Computed values

Task: estimate the PBEsol result for orthorhombic antipolar HfO₂ (space group No. 61, Pbca) containing uncompensated oxygen vacancies on 1.56% of the O sublattice (stress-free, Hf32O63 cell) (remark: not checked against measurements).
Answer: shortest edge of the pseudocubic cell 4.989 Å, middle edge of the pseudocubic cell 5.037 Å and longest edge of the pseudocubic cell 5.217 Å

Q: What does PBEsol on r²SCAN+rVV10 geometries give for bulk polar (Pca21) Hf0.5Zr0.5O2 (ordered alloy, stress-free) (remark: not checked against measurements)?
A: The optical permittivity normal to (001) is 5.22.